Computed values

Formula  Space group  Method  Total magnetic moment per atom [μ_B/atom]
Br₄InK₃  Pm3̄m  r2SCAN+rVV10  0.0